Computed values

BaMgB2O5 (No. 5), rubidium dopant on a barium site, 1 out of 6 | optB86b-vdW (remark: doubtful: it includes the strain energy of another functional's geometry) | ΔE_sub 4.9 eV
spinel Ni2GeO4, lead dopant on a germanium site, 1 out of 4 | r2SCAN | total spin moment ms of the cell 16 Bohr magnetons | largest local spin magnetic moment μ_spin 1.663 Bohr magnetons
CaBi2F8 (No. 139), (1 0 0) surface, slab thickness = 8.4 Å | r²SCAN+SOC | computed bandgap energy 4.6 eV
BaSrZn2O4 (No. 38) | PBEsol | highest Γ-point phonon frequency of the simulation cell 636.4 1/cm
RbTbS2 (No. 166), cesium dopant on a rubidium site, 1 out of 7 | r²SCANh (remark: doubtful: the k-points may have missed a band edge, or a crossing of bands) | computed widest DOS gap near the Fermi level EF 3.652 eV | computed HOMO-LUMO energy gap ΔEHL 3.652 eV
HfIr3B4 (No. 176) | r²SCAN+D3(BJ) | density of states within about 0.4 eV of the Fermi energy 0.245 states/eV per atom
RuPtNi2Al4 (No. 99) | PBEsol | formation enthalpy -0.8 eV/atom
LaGa4Al (No. 63) | PBEsol | formation enthalpy -0.4 eV/atom
VPd2Cu (No. 123), (1 1 0) surface, slab thickness = 9.6 Å | r2SCAN | mean NN distance 2.547 Å | film thickness (nucleus to nucleus) 7.824 Å | shortest interatomic distance 2.454 Å
Hf2B3 (No. 63), (1 0 0) surface, slab thickness = 3.4 Å | HSE06 | computed bandgap energy 0.0 eV
Hf8Al (No. 139) | PBEsol | wavenumber of the lowest-lying optical phonon at the Brillouin zone centre (negative if imaginary) 77.00 1/cm
RhPdNiAl (F-43m), Zn substituting for Ni, 1 in 8 | PBEsol | density of states within about 0.4 eV of the Fermi energy 1.063 states/eV per atom | spin polarization near the Fermi level -38.42 % | largest local spin magnetic moment μ_spin 0.559 Bohr magnetons
YNiO3 (No. 62), (1 0 0) surface, slab thickness = 8.2 Å | PBEsol (remark: doubtful) | surface energy σ 1.4 J/m2
Au2MgGeS3Se (Cm) | HSE06 | computed bandgap energy 1.4 eV
Mn4CoNiAl2 (P-4m2) | PET-OMat-S (machine-learned potential) | volume 12 Å^3/atom
PdNi3In6 (No. 156) | BEEF-vdW | density of states within about 0.2 eV of the Fermi energy 0.337 states/eV per atom
Be2ZnHgS4 (No. 6) | sX-LDA | volume 18 Å^3/atom
CaBi2RuO6 (R3) | r²SCAN+rVV10 | density of states within about 0.4 eV of the Fermi energy 0.291 states/eV per atom | spin polarization near the Fermi level -98.77 % | largest local spin magnetic moment μ_spin 1.229 Bohr magnetons
SrPbTeO6 (No. 149), neutral interstitial hydrogen, vs. pure elements, 27 atoms/cell | HSE06 (remark: doubtful: it includes the strain energy of another functional's geometry) | ΔEf 0.1 eV
SmOBr (No. 129) | PBEsol+SOC | density of states within about 0.2 eV of the Fermi energy 2.266 states/eV per atom | largest local spin magnetic moment μ_spin 4.986 Bohr magnetons | max. abs. orbital moment on a single atom 2.258 Bohr magnetons
AgCu2PS4 (No. 31), gold dopant on a copper site, 1 out of 8 | HSE12 (remark: doubtful: the cell isn't fully relaxed) | computed widest DOS gap near the Fermi level EF 3.006 eV | computed HOMO-LUMO energy gap ΔEHL 3.006 eV
Mg5Rh4In (No. 123), neutral magnesium vacancy defect (site 1 of 3), vs. pure elements, 40 atoms/cell | PET-OMat-S (machine-learned potential) | ΔEf 3.3 eV
Cs2SiH6 (Fm-3m) | HISS | computed widest DOS gap near the Fermi level EF 3.863 eV | computed HOMO-LUMO energy gap ΔEHL 3.863 eV
AlVO4 (No. 216), sulfur dopant on an oxygen site, 1 out of 16 | DD-RSH-CAM | computed widest DOS gap near the Fermi level EF 6.303 eV | computed HOMO-LUMO energy gap ΔEHL 6.303 eV